DFT results

BaGa4Te7 [Pmn21, orthorhombic] by r2SCAN+rVV10 → electron band mass 0.40 mₑ
Sr2CoGe2O7 [P-421m, tetragonal] by r2SCAN+U → electron band mass 0.44 mₑ
Tl2PaBr6 [P21/c] by r2SCAN+rVV10 → electron band mass 17.00 mₑ
CaZrO3 (calcium zirconate) [Pnma, orthorhombic] by r²SCAN → electron band mass 3.80 mₑ